DFT results

Formula; Symmetry; System; Method; r_min(Ag–As), charge state q = -1 [angstrom]; Ag displacement from the ideal lattice site, charge state -1 [angstrom]; r_min(Ag–As), charge state q = -2 [angstrom]; Ag displacement from the ideal lattice site, charge state -2 [angstrom]
cubic ordered AlSb₀.₁₂₅As₀.₈₇₅; F4̄3m; Ag dopant on an Al site, site 16e of an ordered alloy, 4 As neighbours, ⟨d⟩ = 2.48 Å; r2SCAN; 2.56; 0.04; 2.55; 0.03